First-principles data

Compound, Symmetry, System, Functional, Result
Bi₃SbSe₂Te₄, "Cm, monoclinic", -, PBEsol, volume 31 Å³ per atom
ilmenite-type ZnTiO3, R-3, "(10-11) surface, 8.4 Å film", r²SCAN, ionization energy 7.0 eV